We ran DFT (PBEsol) on the (010) surface plane of Mo2WNb3 (#8) (slab thickness = 4.8 Å) and found that its surface formation energy is 3.30 J/m². We ran r2SCAN meta-GGA on the (010) surface plane of ZnHgMgTe3 (#8) (slab thickness = 8.9 Å) and found that its surface formation energy is 0.26 J/m².